Simulation summary

We ran r²SCAN+rVV10 on NaTaO₃ perovskite (P1̄ phase, (110) film, biaxial strain of 0%, a ≤ b in pseudocubic notation) (remark: this method missed its lab check; its force constants are noisier than usual; r2SCAN+rVV10 missed a lab check of how strain shifts anatase's soft mode; the soft mode is very sensitive to the pseudopotentials) and found that its soft-mode frequency along a is 42 cm-1, its soft-mode frequency along b is 42 cm-1, its soft-mode frequency along c is 98 cm-1, its soft-mode share of the ionic permittivity along a is 0.67, its soft-mode share of the ionic permittivity along b is 0.31 and its soft-mode share of the ionic permittivity along c is 0.66.